PET-MAD-S 1.6 (machine-learned potential) gives Hf₂NbVN₄ in P-1 (P-1 ordered phase, 60% dissimilar pairs) an energy of formation of -1.58 eV per atom.